Calculated properties

HfZr2C2 [No. 166] was studied in DFT-HSE06, where its density of electronic states g(E) within roughly 0.2 eV on either side of the Fermi level equals 0.321 states/eV per atom.

BaSc2O2 [No. 139] was studied in DFT-HSE06, where its theoretical E_gap equals 0.0 eV.